First-principles data

1. C4H8Cl3MnN (space group Cmc2_1): r²SCAN+rVV10 shifted to the HSE06 gap long-wavelength index of refraction 1.68, electronic dielectric constant 2.81, real refractive index (589 nm) 1.70, birefringence Δn at long wavelengths 0.110, birefringence at a wavelength of 589 nm 0.119, Abbe number 49
2. NaPO2F2 (space group P-1): r²SCAN shifted to the HSE06 gap long-wavelength index of refraction 1.40, electronic dielectric constant 1.97, real refractive index (589 nm) 1.41, birefringence Δn at long wavelengths 0.049, birefringence at a wavelength of 589 nm 0.051, Abbe number 90
3. Ca3Mg2Cu2As4 (space group P-3m1): r²SCAN shifted to the HSE06 gap long-wavelength index of refraction 3.09, electronic dielectric constant 9.57, real refractive index (589 nm) 3.68, birefringence Δn at long wavelengths 0.195, birefringence at a wavelength of 589 nm 0.313, absorption threshold for vertical transitions at α = 1 μm⁻¹ 1.50 eV
4. KPbMnBr5 (space group C2/c): r²SCAN+U+rVV10 shifted to the HSE06 gap long-wavelength index of refraction 1.89, electronic dielectric constant 3.56, real refractive index (589 nm) 1.95, birefringence Δn at long wavelengths 0.034, birefringence at a wavelength of 589 nm 0.038, Abbe number 19